| formula | symmetry | system | theory | density of states within about 0.2 eV of the Fermi level [states/eV per atom] |
|---|---|---|---|---|
| bcc indium(110) | - | d_slab = 10.8 Å | DFT-PBE | 0.531 |
| HfZrNbN3 | P3m1 | - | DFT-r2SCAN | 0.353 |